DFT results

## α-GaN, Hg(Ga) center
r2SCAN results
distance from the Hg atom to its nearest neighbour, N (charge 0): 2.19 Å
displacement of the Hg atom from the lattice site (charge 0): 0.09 Å
distance from the Hg atom to its nearest neighbour, N (charge -1): 2.22 Å
displacement of the Hg atom from the lattice site (charge -1): 0.09 Å